{"compound": "CdZn3S2Te2", "space_group": "P-4m2", "system": "-0.8% biaxial strain in the (001) plane", "method": "PBE", "electron effective mass [electron masses]": 0.09}
{"compound": "Ruddlesden-Popper PbBa2O4", "system": "P = 15 GPa", "method": "LDA", "computed smallest direct gap [eV]": 2.188}
{"compound": "monoclinic platinum germanide Pt3Ge", "space_group": "C2/m", "system": "P = 6 GPa", "method": "r2SCAN", "remark": "doubtful", "density of states within about 0.2 eV of the Fermi level [states/eV per atom]": 0.209}
{"compound": "TaW2Mo", "space_group": "C2/c", "method": "LDA", "density of states within about 0.4 eV of the Fermi level [states/eV per atom]": 0.451}
{"compound": "orthorhombic ReSSe", "space_group": "Imm2", "method": "PBE+D3(BJ)", "magnetic moment [μB per atom]": 0.09}
{"compound": "CaBe2Ge2-type Pt2SrAs2", "system": "uniaxial [100] strain of +1.5%", "method": "PBE", "volume [Å³ per atom]": 20.6}
{"compound": "tetragonal ordered Nb0.5Ta0.5Mo", "space_group": "P4/mmm", "method": "PBEsol", "volume [Å³ per atom]": 16.3}
{"compound": "rhombohedral Ge4S4SeTe3", "space_group": "R3m", "method": "PET-MAD-S 1.6 (machine-learned potential)", "formation energy [eV per atom]": -0.10}
{"compound": "alpha-Mg3Sb2", "system": "-2% biaxial strain parallel to (10-10)", "method": "PBEsol", "lattice constant c [Å]": 7.041, "density [g/cm³]": 4.158, "mean distance to the nearest neighbour [Å]": 2.855, "shortest distance from Sb to its first shell of neighbours [Å]": 2.813, "longest distance from Sb to its first shell of neighbours [Å]": 3.134, "strain normal to the (10-10) plane [%]": 1.924, "measured": "unstrained Mg3Sb2 (La2O3 type, P-3m1): a = 4.582, c = 7.243 Å (alpha form); unstrained Mg3Sb2 (P-3m1): density = 4.088 g/cm³ (298 K)"}
{"compound": "HgZn3S4", "space_group": "P3m1", "system": "+0.75% biaxial strain in the (0001) plane", "method": "mBJ", "hole mass (harmonic mean over directions) [m_e]": 0.731}
{"compound": "monoclinic hafnium cobalt palladium silicide HfCo2PdSi4", "space_group": "Pm", "system": "(010)-plane biaxial strain: -2.25%, cell clamped out of plane", "method": "PBE", "mean distance to the nearest neighbour [Å]": 2.355, "shortest distance from Si to its first shell of neighbours [Å]": 2.260, "longest distance from Si to its first shell of neighbours [Å]": 2.991}
{"compound": "rhombohedral lutetium indium gallium nitride Lu3InGaN5", "space_group": "R3m", "method": "LDA", "hole mass (harmonic mean over directions) [m_e]": 0.630}
{"compound": "tetragonal ZrOS", "space_group": "P4/nmm", "method": "PBEsol", "electron effective mass [electron masses]": 0.40}
{"compound": "monoclinic lead oxide Pb2O3", "space_group": "P21/c", "system": "uniaxial [100] strain of +3.6%", "method": "HSEsol", "computed smallest direct gap [eV]": 2.097}
{"compound": "dhcp Cu", "method": "PET-OMat-S (machine-learned potential)", "remark": "without LO-TO splitting", "highest zone-center phonon [cm⁻¹]": 246}
{"compound": "hexagonal NbSSe", "space_group": "P-6m2", "system": "P-6m2 chemical order, 35% hetero-pairs", "method": "PET-OMat-S (machine-learned potential)", "remark": "doubtful: it includes the strain energy of another functional's geometry", "energy relative to the P3m1 order [meV/atom]": 0.254}
{"compound": "trigonal intermetallic Ni3AuAg2", "space_group": "P-3m1", "system": "using the Ni3AuIn2 cell parameters", "method": "PBE", "magnetic moment [μB per atom]": 0.11}
{"compound": "tetragonal strontium iron tin oxide SrFe2SnO6", "space_group": "P4/mmm", "system": "P = 8 GPa", "method": "LDA", "lattice constant a [Å]": 3.682, "lattice constant c [Å]": 7.340, "density [g/cm³]": 6.909, "mean distance to the nearest neighbour [Å]": 1.983, "mean distance from the Fe site to its 6 nearest neighbours [Å]": 1.841}
{"compound": "orthorhombic sodium lithium silver fluoride Na2LiAg2F5", "space_group": "Imm2", "method": "HSE06@PBE", "computed smallest direct gap [eV]": 3.275}
{"compound": "hexagonal intermetallic Fe6GaSn", "space_group": "P-6m2", "system": "P = 5 GPa", "method": "PBE", "density of states within about 0.2 eV of the Fermi level [states/eV per atom]": 0.561, "spin polarisation near the Fermi level [%]": -26.92, "largest spin moment on one atom [μB]": 2.208}
{"compound": "ZnSe", "space_group": "P42/mnm", "method": "r2SCAN", "computed smallest direct gap [eV]": 2.069, "measured": "ZnSe (F-43m): band gap = 2.6 eV (300 K)"}
{"compound": "tetragonal vanadium aluminum nitride VAlN", "space_group": "P4/nmm", "method": "PBE", "density [g/cm³]": 4.452, "mean distance to the nearest neighbour [Å]": 2.041, "lattice constant a [Å]": 2.866, "lattice constant c [Å]": 8.350, "mean distance from the V site to its 5 nearest neighbours [Å]": 2.047}
{"compound": "trigonal Ge2Sc2Te5", "space_group": "P-3m1", "system": "P-3m1 chemical order, 0% hetero-pairs", "method": "vdW-DF-cx", "formation energy [eV per atom]": -0.67}
{"compound": "Ti4Fe2O", "space_group": "C2/m", "system": "+1.5% biaxial strain in the (001) plane", "method": "PBE", "remark": "doubtful", "computed band gap [eV]": 0.00}